1. C5H7ClN2NiO4 (Pna21, no. 33): HSE06 calculated band gap 3.40 eV
2. Gd2(C3H2O6)3·6H2O (R32): r2SCAN+rVV10 calculated band gap 4.39 eV
3. RbTlGa2Br8 (R-3, no. 148): r2SCAN+rVV10 calculated band gap 3.73 eV
4. CsBe2InF8 (C2/m, no. 12): HSE06 calculated band gap 7.53 eV